DFT results

* unpassivated germanium (100) in the p(2×2) tilted-dimer structure, surface Ge atom (bonded to 3 Ge, and to Cl of the adsorbate; 0.5 Å below the adsorbate-free surface's top heavy atom) beside reacted Si2Cl6 (split into Cl5Si2 (on Ge) and Cl (on Ge)), coverage = 0.78/nm2: r2SCAN on r2SCAN+rVV10 geometries (remark: other products may be lower) net Bader charge of the germanium atom in the ground state 0.45 e, final-state partial charge on Ge from Bader analysis, including the charge of the core hole 0.19 e